HSE06 (partly with r²SCAN force constants) + T-matrix and Boltzmann transport predicts that Sr on In's site in ZnInGaO4 (R3m) (ordered model, charge -1, no free-carrier scattering, 1e20 defects/cm³, averaged over directions) (remark: the same calculation in r2SCAN missed its lab check on dopants that give free carriers; the defect's scattering is probably a little low; the real, disordered material conducts heat much less well; probably a little high, from the phonon mesh) has a reduction in lattice thermal conductivity at 300 K of 6.4 % and a 300 K thermal resistivity rise due to defects of 2.8 m K/kW. HSE06 (partly with r²SCAN force constants) + T-matrix and Boltzmann transport predicts that a H dopant on a P site (HP) in zinc-blende boron phosphide (charge -1, 1 unpaired electron, H relaxed off the site, no free-carrier scattering, 1e20 defects/cm³) (remark: the same calculation in r2SCAN missed its lab check on dopants that give free carriers; leaves out scattering by the defect's spin or reorientation; from a small supercell, whose images affect the defect strongly) has a reduction in lattice thermal conductivity at 300 K of 69 % and a 300 K thermal resistivity rise due to defects of 4.2 m K/kW.